DFT results

We ran PET-OMAD-S (machine-learned potential) on a neutral Li-on-In antisite in Li2AgIn in F-43m (32-atom cell, from the pure elements) and found that its defect formation energy is 0.78 eV.
We ran PET-OMAD-S (machine-learned potential) on Cd3SSeTe in Imm2 and found that its shear modulus (Hill average) is 14.90 GPa and its Young's modulus (Hill average) is 40.63 GPa.
We ran PET-MAD-S 1.6 (machine-learned potential) on ordered Cd0.2Zn0.8S0.8Se0.2(11-20) surface in R3m (film thickness 7.8 Å) and found that its surface energy is 0.45 J/m².
When C49 HfSi2 is calculated with MACE-MPA-0 (machine-learned potential), the energy of formation is -0.59 eV per atom.